formula; space group; case; theory; formation energy [eV]
GaAsS4; I-4, No. 82; neutral As vacancy defect, in the arsenic-rich limit; r²SCAN+rVV10; 2.37
CoV3N4; P6_3/mmc, No. 194; neutral N vacancy defect, in the nitrogen-rich limit; r²SCAN; 2.08
Li17Zr9N17; P3m1; neutral N vacancy, N-rich; r²SCAN; 4.26
SrSn2Bi; R-3m, No. 166; neutral Bi vacancy defect, in the bismuth-rich limit; r²SCAN; 0.32